First-principles data

anatase TiO2 (I41/amd), Sn on Ti's site, charge +1, spin 1/2, about C2v symmetry, nucleus: O with 3 Ti at 1.92 to 1.99 Å, 2.71 Å from the atom with the most spin, mean of 4 alike | PBEsol on HSE06 geometries | a_iso(¹⁷O): -6.48 MHz | ¹⁷O anisotropic hfi parameter (A∥ − a)/2: -11.0 MHz | Voronoi atomic spin population ρ: 0.071 electrons